First-principles data

* CH₄ on the mixed nickel/silicon-terminated NiSi (111) surface: optB88-vdW//rev-vdW-DF2 (remark: the same calculation in rev-vdW-DF2 missed its lab check) adsorption energy ΔE_ads (exothermic negative) -0.20 eV
* gas-phase reaction BMe2(dmae) → BMe2 + dmae, dmae: 2-dimethylaminoethoxo: r2SCAN-D4//PBE0-D3(BJ) (remark: not checked against measurements) bond dissociation energy at 298 K (as an enthalpy) 519.2 kJ mol⁻¹
* GaSb [F4̄3m], phosphorus on an antimony site at an antiphase domain boundary lying on (110), q = 0, with respect to the same defect in the bulk: HSE06 on r2SCAN geometries (VASP) (remark: not checked against measurements) segregation energy at a site with 3 gallium and 1 antimony neighbours, 1.2 Å from the fault centre 0.147 eV, segregation energy at a site with 4 gallium neighbours, 3.2 Å from the fault centre -0.010 eV
* Al solute at the Σ9 (221)[11̄0] STGB in fcc Ir, occupying Ir lattice sites, 2.25 solutes per nm²: r2SCAN min. Al-Ir interatomic distance, d_min 2.61 Å, q_Bader(Al solute) 2.32 e, change in grain boundary normal expansion with respect to the clean boundary -0.02 Å
* niobium-doped 2H-WS₂ (P63/mmc) at a doping level of 7.7×10²⁰ atoms/cm³ (4.17% W-site substitution), layered bulk, neutral dopants in a periodic supercell, undoped r2SCAN+rVV10 lattice parameters, without SOC: LAK on r2SCAN+rVV10 geometries (remark: not checked against measurements) hole–dopant coupling strength (RMS matrix element × cell volume, Δk = 0.66 Å⁻¹, 0.67 eV from the VBM) 82 eV Å³
* bare Mo(110), reaction C5H5* → C5H4* + H* (ligand's decomposition on a metal; following CpH → C5H5* + H), 1.12 nm² cell: r2SCAN+rVV10 activation energy barrier (E_a) 0.88 eV, activation energy of the reverse reaction 0.97 eV
* clean (2 × 1) Si(001) surface, band of the Ge-Si stretch of SiH bonded to two Cl and Ge (mixed with the skeletal bend at SiH bonded to two Cl and Ge; one mode per cell) at the reacting site after the step SiH2Cl2(g) → SiHCl2* + H* (at the two atoms of one dimer (bare Ge and bare Ge)), 2.4 nm² supercell: r2SCAN+rVV10 (remark: not checked against measurements; this method's intensities are noisy on Si and Ge, and weak ones by twofold or more; the product may have lower forms) infrared intensity per cell for polarization perpendicular to the surface 0.0 km/mol
* Mo(NMe2)4 adsorbed on bare Cu2O(111), coverage 0.81 × 10¹⁴ cm⁻², molecular state: HSE06-D3//r2SCAN+rVV10 (remark: not checked against measurements; partly dissociated, with a bond stretched by over 18%) adsorbate binding energy E_b (more negative = stronger binding) -3.41 eV
* gas-phase dissociative electron attachment e⁻ + CF3CF2CHF2 → n-C3F7⁻ + H, parent molecule: 1,1,1,2,2,3,3-heptafluoropropane: ωB97M-V//ωB97X-D3(BJ) (remark: not checked against measurements) thermodynamic threshold energy at 0 K 2.30 eV
* amorphous In-Ga-Zn oxide (In:Ga:Zn = 3:1:2), O atom (bonded to 3 In and 1 Zn at 2.09 to 2.36 Å), defect-free, quenched sample 4: r2SCAN with semicore states (remark: such values missed their lab check; a learned potential made the glass) ¹⁷O quadrupole coupling constant (C_Q) 3.60 MHz
* amorphous multicomponent oxide with In, Ga and Zn cations in a mole ratio of 3:1:1, Ga atom (with a share of the trapped electrons; neighbours O at 1.92, 1.94 and 2.04 Å; nearest metal In at 2.76 Å; 1.43 Å from the defect) at an O vacancy holding one H (charge -1; as H on metal; the missing O was bonded to 3 In and 1 Ga; nearest metals Ga at 1.4 Å, In at 2.0 Å, In at 2.5 Å, In at 3.6 Å and Ga at 3.9 Å): r2SCAN (remark: such values missed their lab check; a learned potential made the glass; metals trap two of the electrons, and in HSE06 such forms are almost never as stable as charge +1; the sign means little, as η is near 1) gallium-71 quadrupolar coupling C_Q 23.9 MHz, electric field gradient asymmetry parameter 0.86
* adatom of silicon on the Si-terminated (011) facet of IrSi in the MnP structure, without reconstruction, thermodynamically most stable termination: PBEsol (remark: not checked against measurements; the perfect crystal would probably distort at 0 K; the crystal distorts easily, so it may depend on the cell; may not be converged with the cell's size) E_f^eff at 300 °C (relative to stoichiometric bulk) 0.71 eV
* Sn2/Ti(0001), most favorable adsorption geometry found, cluster unreacted with the surface: PBEsol (remark: the same calculation in r2SCAN+rVV10 missed its lab check; the program warned about an electronic state; the slab's magnetism may be an artefact) cluster binding energy per atom vs. separated adatoms on the surface (positive = bound) 0.09 eV, adatom detachment energy (one atom, final state an isolated adatom) 0.18 eV, average binding energy per atom of the supported cluster, free-atom reference (positive = bound) 4.65 eV
* wurtzite AlN co-doped with Ca (8.33% of cation sites) and Si (8.33% of cation sites), (0001)-oriented film at +2% biaxial strain, single Al₄₀Ca₄Si₄N₄₈ special quasirandom structure: LDA (remark: the same calculation in r2SCAN+rVV10 missed its lab check) ε_∞ perpendicular to c 4.70, ε∞ (E ∥ c) 4.86
* SiCl₂CH₃(a) → CH₃(a) + SiCl₂(a) on the ruthenium (0001) surface: rev-vdW-DF2 (remark: this method missed its lab check) reaction barrier measured from the adsorbed reactant 0.72 eV
* CHCCHCHC* on Co(0001): r2SCAN+rVV10//rev-vdW-DF2 (remark: the same calculation in rev-vdW-DF2 missed its lab check) energy of formation from CH₄(g) and H₂(g) 6.34 eV
* the reaction AlH3Cl* → AlH2Cl* + H* on Al-terminated Al3Ta(110): optB88-vdW//rev-vdW-DF2 (remark: the same calculation in rev-vdW-DF2 missed its lab check) reaction barrier measured from the adsorbed reactant 0.19 eV
* As-doped Ge (Fd-3m, 3.4×10²⁰ cm⁻³, 0.781 at.% substitutional As), periodic neutral impurities, r2SCAN lattice of the undoped host, spin-orbit coupling neglected, conduction band minimum taken at the L point: TASK on r2SCAN geometries (remark: not checked against measurements) number of delocalised electrons contributed per dopant 1
* bare TiN(100), tricarbonyl(2,3-dimethylbutadiene)ruthenium adsorbed on a full inhibitor layer of bis(dimethylamino)dimethylsilane (bound by SiMe2(NMe2)2 → SiC4H12N* + C2H6N*; 1.1 per nm²), 1.78 nm² cell: r2SCAN+rVV10 minimum O(molecule)–Ti(surface) distance 2.27 Å, minimum C(molecule)–Ti(surface) distance 2.18 Å, vertical distance of the precursor's Ru above the undisturbed layer's highest heavy atom 0.6 Å, Bader charge of the adsorbate -1.26 e
* Zr-doped monoclinic (P21/c) HfO₂ with 75% of the cation sites substituted, the dopants filling adjacent cation planes in turn, normal to the polar phase's c axis, Zr₂₄Hf₈O₆₄ supercell, cell shape and volume relaxed to zero stress: PBEsol (remark: not checked against measurements) mean high-frequency relative permittivity 5.22
* bare, unpassivated amorphous InGaZnO₄, surface Zn atom (bonded to 3 O, and to N of the adsorbate; 1.5 Å below the adsorbate-free surface's top heavy atom; one of 2 alike) beside intact adsorbed SiMe2(NMe2)2, areal coverage of 0.86 per square nanometer: HSE06 ΔSCF on r2SCAN+rVV10 geometries (remark: its lab check passed, but had no case like this; one small patch, and a learned potential made the glass) Zn 2p3/2 core-level shift with respect to the substrate line 0.32 eV
* one Ni atom on free-standing pristine monolayer GaS, where it lands: r2SCAN+rVV10 Bader partial charge of nickel 0.16 e, site-projected moment of Ni (Hirshfeld scheme) 0.00 μ_B, N↑ − N↓ 0 μ_B, shortest nickel–sulfur distance 2.19 Å, shortest nickel–gallium distance 2.35 Å
* [Ag(CN)₂]⁻ anion in water, linear, singlet, ligand bound by 2 C; ligand, in any protonation state: cyanide: B3LYP-D4/C-PCM with no outer waters Ag–ligand bond length (C donor) 2.062 Å
* β-ZrF4(-111), reaction Zr(acac)* + 3 F* → Zr vacancy + ZrF3(acac)(g) at a top Zr atom (originally bonded to 6 F), 1.80 nm² cell: RPBE//r2SCAN+rVV10 (remark: not checked against measurements) E_des(etch product) 0.36 eV